Within r²SCAN+rVV10, initially bare GaN(10-10), after replacing 2 N by 3 O at 6.1 places per nm² (lateral cell area of 0.99 nm²) (remark: from a provisional projection) is found to have a mean ICOHP of the intact back bonds to N before the modification (surface Ga bonded to 1 O of the added atoms) of -5.91 eV and a mean ICOHP of the intact back bonds to N after the modification (surface Ga bonded to 1 O of the added atoms) of -5.69 eV.